Li2CuFeRh4O9 [Cm] | r2SCAN+U | density 6.30 g/cm³ | energy above competing phases 68 meV/atom
XeBr2 [No. 26] | r2SCAN+rVV10 | density 3.87 g/cm³ | cohesive energy 1.05 eV/atom
Y2C3 (yttrium carbide) [No. 12] | r2SCAN meta-GGA | density 5.05 g/cm³ | cohesive energy 6.58 eV/atom | states at Fermi level 0.295 per eV per atom; vs expt.: Y2C3 (Pu2C3 type, I-43d): density 5.09 g/cm³ (X-ray density; prepared at 70 kbar, 1300 C, X-ray diffraction)
NaFe4In2SbO12 [No. 53] | r2SCAN+U | density 5.60 g/cm³ | energy above competing phases 36 meV/atom